We ran r2SCAN on an In atom (bonded to 6 O; 3.66 Å from the defect) at interstitial H (charge -1; as H on metal; nearest metals In at 1.8 Å, Ga at 2.0 Å, Zn at 2.0 Å, Ga at 2.8 Å and Ga at 3.1 Å) in a-In–Ga–Zn–O with cation ratio In:Ga:Zn = 3:2:1 (remark: not checked against measurements; a learned potential made the glass; usually not the lowest form at this charge; without the cell's charged background, about 0.2 eV higher per unit of positive charge; with the core hole its sign may differ) and found that its initial-state contribution to the In 1s binding energy shift from the average over In atoms in the defect-free film is -0.28 eV and its initial-state indium 1s core-electron binding energy minus that of the same atom without the defect is -0.28 eV. We ran RPBE ΔSCF on r²SCAN+rVV10 geometries on a surface Ir atom (bonded to 9 Ir, and to Cl of the adsorbate; 0.1 Å above the adsorbate-free surface's top heavy atom; one of 3 alike) beside intact adsorbed GeCl4 on bare Ir(111) (coverage 0.98 per nm²) (remark: its lab check passed, but had no case like this; partly dissociated, with a bond stretched by over 18%; at best metastable, as a reacted form is lower) and found that its E_B(Ir 4f7/2) (E_F = 0, calibrated to one experimental line) is 60.63 eV and its Ir 4f7/2 CLS relative to the substrate component is -0.18 eV. When In on Zr's site in HfZrO4 (Cmmm) (in the growth that favours it most, with chemical potentials relative to the elements of -2.98 eV for In and -9.04 eV for Zr) is calculated with r²SCAN with HSE06 band edges (remark: the host itself is unstable; the chemical potentials are unsure; not checked against measurements), the E_f(q = +1, E_F = E_VBM) is 1.77 eV. When Cl migration by the interstitial mechanism in ZrSi2 (Cmcm) (at rest Cl takes a site of Si and pushes that atom out, at the highest saddle for diffusion along [100], Cl next to 2 Zr and 8 Si, host Si displaced off the lattice sites) is calculated with r2SCAN, the minimum Cl-Zr distance is 2.56 Å, the minimum Cl-Si distance is 2.62 Å and the off-center displacement of Cl from the vacancy at the nearest ideal Si site is 1.14 Å. When V_Si near the polar-face nitrided SiO2–4H-SiC interface (6.4 Å into the 4H-SiC from interface 2, the C face, (000-1), of 4H-SiC against nitrided SiO2, at a site bonded to 4 C) is calculated with r2SCAN (remark: one site in one model; shallow levels aren't counted; the defect moves or rebonds away from this site), the trap charge state in equilibrium with E_F at E_v of 4H-SiC is 2 e and the q at E_F = E_CBM (4H-SiC) is -3 e. We ran LAK on r²SCAN geometries on an In atom (bonded to 6 O; 3.68 Å from the defect) at an O vacancy holding two H (charge 0; as two H on metals; the missing O was bonded to 2 In and 2 Zn; nearest metals Zn at 2.0 Å, In at 2.1 Å, Zn at 2.5 Å, In at 2.7 Å and In at 3.4 Å) in amorphous indium zinc oxide with an atomic In:Zn ratio of 1:1 (remark: such values missed their lab check, which had only other elements; a learned potential made the glass; the structure isn't a minimum in HSE06; the sign means little, as η is near 1) and found that its C_Q (e²qQ/h) of ¹¹⁵In is -36 MHz. When a Ga atom (bonded to 3 N at 1.99 to 2.12 Å and 1 Al at 2.76 Å; 1.8 Å from the defect's centre; 3.3 Å into the Al0.25Ga0.75N from the interface at the Ga face (0001) of Al0.25Ga0.75N) at an N vacancy (charge -1; 4.0 Å into the Al0.25Ga0.75N from the interface at the Ga face (0001) of Al0.25Ga0.75N) in a stack of Al2O3/Al0.25Ga0.75N(0001) is calculated with HSE06 ΔSCF (remark: atoms' shifts narrowly missed their lab check; one small model of the interface; the glass has partly ordered), the defect-induced shift in the Ga 2p binding energy of the same atom is -1.14 eV. We ran binary-encounter-Bethe (BEB) theory on G0W0 levels//ωB97X-D3(BJ) on gaseous GeH2Me2 (name: dimethylgermane) (remark: not checked against measurements) and found that its electron-impact total ionization cross section (TICS) at 12 eV is 0.246 Å², its electron-impact total ionization cross section (TICS) at 15 eV is 1.49 Å², its electron-impact total ionization cross section (TICS) at 20 eV is 4.24 Å², its electron-impact total ionization cross section (TICS) at 30 eV is 7.95 Å², its electron-impact total ionization cross section (TICS) at 50 eV is 10.6 Å² and its electron-impact total ionization cross section (TICS) at 70 eV is 10.9 Å². We ran PBEsol on the Ni interstitial (Ni_i) in zinc-blende AlP (charge-neutral) and found that its diagonal element of the isotropic on-site force-constant matrix of Ni is 1.7 eV/Å². We ran optB88-vdW//rev-vdW-DF2 on Me-amd* + BH2* formation from BH2N(C(CH3)(NCH3))(CH3)* on a (10-15)-oriented Ru surface (Me-amd: N,N'-dimethylacetamidinate) (remark: the same calculation in rev-vdW-DF2 missed its lab check; a lower, chelated state may have been missed) and found that its intrinsic activation energy of the surface step, from the adsorbed reactant is 0.77 eV. When the aqueous oxidation of the Ge-Ge bond of GeH3-GeH3 (a cluster model of germanium) by peracetic acid (oxidation in a single elementary step, 1 molar etchant, 3 more waters included explicitly) is calculated with r²SCAN-D4/SMD//B3LYP-D4 (remark: this method missed its lab check), the Gibbs energy of the transition state relative to the separated reactants (2 Ge-O bonds form, Ge-Ge breaks, O-O breaks and H transfer, 25 °C) is 95.5 kJ mol⁻¹. We ran HSE06 on Ir on Mg's site in rutile MgF2 (P42/mnm) and found that its photoluminescence linewidth at 300 K for recombination of a valence-band hole with the defect in charge state 0 is 0.97 eV. When wurtzite AlN with Ga on 12.5% of the cation sites and Lu on 12.5% of the cation sites (stress-free, one quasi-random Al36Ga6Lu6N48 cell) is calculated with r²SCAN+rVV10, the average Bader charge of Al is 2.50 e. We ran ωB97M-V/C-PCM//B3LYP-D4 on SiF3–OSiH3 + H3O⁺(aq) (Si–O acid hydrolysis, SiO2 cluster model) (2 additional explicit water molecules, 1 M etchant, associative mechanism) (remark: this method missed its lab check; probably too high, as the hydronium must stay beside the bond) and found that its ΔG_RC relative to isolated reactants (T = 25 °C) is 36.2 kJ mol⁻¹, its Gibbs energy change from the separated reactants to the first intermediate (adduct) at 25 °C is 75.9 kJ mol⁻¹, its TS2 free energy vs. free reactants (2 H transfers, 25 °C) is 90.7 kJ mol⁻¹, its ΔG(separated reactants → adduct Int2) at 25 °C is 77.6 kJ mol⁻¹ and its ΔG of the product complex vs. separated reactants (25 °C) is 56.9 kJ mol⁻¹. When the H interstitial paired with F on the O site (H_i–F_O) in wurtzite BeO (P63mc, #186) (charge -2, atom: F with 3 Be at 1.46 to 1.75 Å, part of the defect) is calculated with HSE06 ΔSCF on r²SCAN geometries (remark: such values missed their lab check, which had only other elements), the F 1s core-level shift with respect to F_O in the +1 charge state is -3.98 eV. When Si on the Al site paired with N on the O site (Si_Al–N_O) in sapphire (Al2O3) (charge +1, spin 1/2, about C1 symmetry, nucleus: O with 1 Si at 1.77 Å and 3 Al at 1.91 to 2.09 Å, 2.7 Å from the atom with the most spin) is calculated with HSE06, the principal component of A(¹⁷O) with the smallest absolute value is -0.75 MHz, the ¹⁷O HFC principal value A_ii (second largest in magnitude) is -0.77 MHz, the largest-magnitude principal value of the ¹⁷O hyperfine tensor is -10.1 MHz and the core-polarisation term of the isotropic ¹⁷O HFCC is 2.23 MHz.